First-principles data

According to DFT (r2SCAN), O vacancy decorated with 2 F atoms near the amorphous La2O3/amorphous SiO2 interface (1.8 angstroms inside the La2O3 (amorphous) from interface 1) (remark: one site in one model; includes a wider rearrangement of the stack; involves a charge at which the stack's own anions bond to each other; the same calculation in HSE06 missed its lab check) has a defect level (+2/0) above E_V of a-La2O3 of 0.82 eV.